Simulation summary

With DFT-PBEsol, we obtain for CaCdHgF6 (space group No. 44) a bulk modulus B0 of 98 GPa. Calculations on Hf2PbC MAX phase (-1.5% equibiaxial strain in (0001)) with DFT-HSE06 yield a D(E) averaged from about 0.2 eV below to about 0.2 eV above EF of 0.342 states/eV per atom, an E_strained − E_unstrained of 8.270 meV per atom and an average in-plane stress (tensile positive) of -4.967 GPa. Calculations on Rb3K3TeS2Se3 (space group No. 146) (-0.75% [1-100] uniaxial strain) with PET-OMat-S (machine-learned potential) yield an E_strained − E_unstrained of 0.130 meV per atom and a uniaxial stress σ (positive in tension) of -0.145 GPa. With PET-OMAD-S (machine-learned potential), we obtain for Y2AlSi2 (space group No. 71) (ε_biax = +1% in the (001) plane, all other strains zero) (remark: without LO-TO splitting) a top zone-centre optical mode of 373 cm⁻¹. Calculations on NaLiAg2HfS4 (space group No. 111) (-1% equibiaxial strain in (001)) with GW (G0W0 from r²SCAN) yield a theoretical bandgap of 3.01 eV. With MACE-MPA-0 (machine-learned potential), we obtain for Mg4ZnS4Te (space group I-4) a minimum optical phonon frequency ω_min at the Γ point (imaginary modes negative) of 82.04 cm⁻¹. With DFT-HSE06, we obtain for LiRhF4 (space group No. 65) (-1.2% [010] uniaxial strain) a minimum optical phonon frequency ω_min at the Γ point (imaginary modes negative) of 71.01 cm⁻¹. Calculations on Ti3RuAg4 (space group P4/mmm) with DFT-PBEsol yield a D(E) averaged from about 0.2 eV below to about 0.2 eV above EF of 0.787 states/eV per atom, a spin polarization near the Fermi level of 1.76 %, a stiffness matrix element C11 of 159.7 GPa, a stiffness matrix element C12 of 174.0 GPa, a stiffness matrix element C13 of 130.1 GPa and a stiffness matrix element C33 of 179.3 GPa. With PET-MAD-S 1.6 (machine-learned potential), we obtain for Cd2Zr3O8 (space group No. 12) (-2.4% [001] uniaxial strain) an E_strained − E_unstrained of 4.262 meV per atom and a uniaxial stress σ (positive in tension) of -3.663 GPa. Calculations on Cd2BiSbO6 (space group No. 148) (constrained to the Zn2BiSbO6 lattice) with DFT-r2SCAN yield a minimum optical phonon frequency ω_min at the Γ point (imaginary modes negative) of 77.80 cm⁻¹, a relative permittivity εr (electronic contribution, averaged over directions) of 4.738, a directionally averaged long-wavelength refractive index of 2.177 and an optical anisotropy Δn (ne − no) of 0.092. With HLE16, we obtain for Cs2SnBrI3 (space group Immm) a directional harmonic mean hole mass ⟨1/mh*⟩⁻¹ of 0.251 m₀. Calculations on BaMgO2 (space group No. 129) with DFT-HSE06 yield a theoretical lowest direct bandgap of 4.397 eV.